Formula  Space group  Method  Remark  Mixing energy relative to BaTe and MgTe in the Fm-3m structure [meV atom⁻¹]
BaMg3Te4  No. 221  DFT (PBEsol)  doubtful: the cell and its end members may not have kept one structure  219.3
BaMgTe2  No. 123  DFT (PBEsol)  doubtful: the cell and its end members may not have kept one structure  233.4